Simulation summary

## hafnium iron hydride (HfFeH) [Pmma]
SOGGA results
remark: doubtful: it includes the strain energy of another functional's geometry
ΔH_f: -0.38 eV per atom

## lutetium titanium niobium oxide (Lu₂TiNbO₇) [Cmcm]
EV93 results
magnetic moment: 0.09 μ_B/atom

## hexagonal Cr₂N
WC results
DOS within ~0.2 eV of E_F: 1.036 states/eV per atom

## ordered Hf₀.₇₅Zr₀.₂₅Cu [P4/mmm]
GGA-PBEsol results
volumetric mass density: 11.15 g/cm^3
average distance from each atom to its closest neighbor: 2.751 Å
cell length a: 3.211 Å
c-axis lattice parameter: 12.72 Å
average nearest-neighbor distance at the 8-coordinate Zr site: 2.837 Å